DFT results

When cubic MoNb [Pm-3m] is calculated with PET-MAD-S 1.6 (machine-learned potential), the energy of formation is -0.10 eV/atom.
We ran GGA-PBEsol on HgZnTe2 [P-4m2] and found that its energy of formation is -0.28 eV/atom.
When trigonal Nb2TiN3 [P-3m1] is calculated with GGA-PBEsol, the energy of formation is -1.44 eV/atom.
When cubic ReWO6 [Fm-3m] is calculated with GGA-PBE, the energy of formation is -1.87 eV/atom.